Simulation summary

When KRhS<sub>2</sub> (R-3m) is calculated with r²SCAN, the unit cell dimension a is 3.681 Å, the c is 20.40 Å, the density ρ is 4.289 g/cm³ and the average nearest-neighbor distance ⟨d<sub>NN</sub>⟩ is 2.586 Å.

When YScGaN<sub>3</sub> (P3m1) (+1% uniaxial deformation along [1-100]) is calculated with r²SCAN, the unit cell dimension a is 3.268 Å, the c is 7.747 Å, the density ρ is 5.738 g/cm³, the average nearest-neighbor distance ⟨d<sub>NN</sub>⟩ is 2.240 Å, the shortest N–X distance (X in the first shell) is 2.184 Å and the longest center-to-vertex distance in the N coordination polyhedron is 2.372 Å.

We ran r²SCAN on MgPd<sub>3</sub>Ag<sub>2</sub> (P-3m1) and found that its unit cell dimension a is 4.476 Å, its c is 5.499 Å, its density ρ is 9.735 g/cm³ and its average nearest-neighbor distance ⟨d<sub>NN</sub>⟩ is 2.727 Å.

We ran PBEsol on chalcopyrite CdSnAs2 (I-42d) and found that its unit cell dimension a is 6.103 Å, its c is 12.00 Å, its density ρ is 5.660 g/cm³, its average nearest-neighbor distance ⟨d<sub>NN</sub>⟩ is 2.626 Å, its shortest As–X distance (X in the first shell) is 2.624 Å and its longest center-to-vertex distance in the As coordination polyhedron is 2.632 Å. When it is measured, a = 6.094, c = 11.918 Å (chalcopyrite, x-ray diffraction) and the density is 5.72 g/cm³ (chalcopyrite).

When CaCrO<sub>4</sub> (calcium chromate) (I4<sub>1</sub>/amd) is calculated with r²SCAN, the unit cell dimension a is 7.260 Å, the c is 6.279 Å, the density ρ is 3.132 g/cm³ and the average nearest-neighbor distance ⟨d<sub>NN</sub>⟩ is 1.776 Å. Measurements on CaCrO4 (I41/amd) find a = 7.26, c = 6.26 Å (chromatite, zircon type) and a density of 3.22 g/cm³ (293 K).

When BaSbAs (Amm2) is calculated with r²SCAN, the unit cell dimension a is 4.501 Å, the b lattice parameter is 19.72 Å, the c is 4.429 Å, the density ρ is 5.644 g/cm³, the average nearest-neighbor distance ⟨d<sub>NN</sub>⟩ is 2.972 Å and the shortest Sb–X distance (X in the first shell) is 2.929 Å.

When LaGaSe<sub>2</sub> (P2<sub>1</sub>) (under an applied pressure of 4 GPa) is calculated with PBEsol, the unit cell dimension a is 3.977 Å, the b lattice parameter is 6.708 Å, the c is 7.063 Å, the density ρ is 6.734 g/cm³, the average nearest-neighbor distance ⟨d<sub>NN</sub>⟩ is 2.694 Å and the shortest Ga–X distance (X in the first shell) is 2.479 Å.

When V2RhC (R-3m) is calculated with r²SCAN, the unit cell dimension a is 2.848 Å, the c is 19.45 Å, the density ρ is 7.905 g/cm³ and the average nearest-neighbor distance ⟨d<sub>NN</sub>⟩ is 2.165 Å.

When ordered Sn<sub>0.125</sub>Si<sub>0.375</sub>Ge<sub>0.5</sub> (R3m) is calculated with r²SCAN, the unit cell dimension a is 4.019 Å, the c is 39.55 Å, the density ρ is 4.443 g/cm³ and the average nearest-neighbor distance ⟨d<sub>NN</sub>⟩ is 2.422 Å.

When BeSe (P42/mnm) (+1% uniaxial strain along [001]) is calculated with r²SCAN, the unit cell dimension a is 6.257 Å, the c is 3.706 Å, the density ρ is 4.027 g/cm³, the average nearest-neighbor distance ⟨d<sub>NN</sub>⟩ is 2.225 Å, the shortest Se–X distance (X in the first shell) is 2.225 Å and the longest center-to-vertex distance in the Se coordination polyhedron is 2.263 Å. Measurements on unstrained BeSe (sphalerite, F-43m) find a density of 4.315 g/cm³.

We ran r²SCAN on KTiF<sub>2</sub>Br<sub>2</sub> (P4/mmm) and found that its unit cell dimension a is 3.942 Å, its c is 8.851 Å, its density ρ is 3.439 g/cm³, its average nearest-neighbor distance ⟨d<sub>NN</sub>⟩ is 2.406 Å and its mean nearest-neighbour (NN) separation for bromine is 2.593 Å.

When Ta<sub>2</sub>NbVS<sub>8</sub> (Pmm2) is calculated with r²SCAN+D3(BJ), the unit cell dimension a is 3.298 Å, the b lattice parameter is 12.23 Å, the c is 5.715 Å, the density ρ is 5.491 g/cm³ and the average nearest-neighbor distance ⟨d<sub>NN</sub>⟩ is 2.436 Å.

We ran r²SCAN on ZnCdSn2P2As2 (C2) (+1% uniaxial strain along [001]) and found that its unit cell dimension a is 8.324 Å, its b lattice parameter is 11.69 Å, its c is 5.919 Å, its density ρ is 5.117 g/cm³, its average nearest-neighbor distance ⟨d<sub>NN</sub>⟩ is 2.478 Å and its shortest Sn–X distance (X in the first shell) is 2.538 Å.

When Ti2Sn (I4/mmm) is calculated with r²SCAN, the unit cell dimension a is 3.471 Å, the c is 9.076 Å, the density ρ is 6.513 g/cm³ and the average nearest-neighbor distance ⟨d<sub>NN</sub>⟩ is 2.867 Å.

When ordered CdSnP<sub>1.5</sub>Sb<sub>0.5</sub> (C2) is calculated with r²SCAN, the unit cell dimension a is 13.33 Å, the b lattice parameter is 6.060 Å, the c is 6.122 Å, the density ρ is 5.087 g/cm³, the average nearest-neighbor distance ⟨d<sub>NN</sub>⟩ is 2.576 Å and the cell angle beta (conventional cell) is 116.6 degrees.

We ran r²SCAN on AgMnO2 (C2/m) (remark: not the ground state) and found that its unit cell dimension a is 5.573 Å, its b lattice parameter is 2.896 Å, its c is 6.344 Å, its density ρ is 6.452 g/cm³, its average nearest-neighbor distance ⟨d<sub>NN</sub>⟩ is 1.971 Å and its cell angle beta (conventional cell) is 101.7 degrees.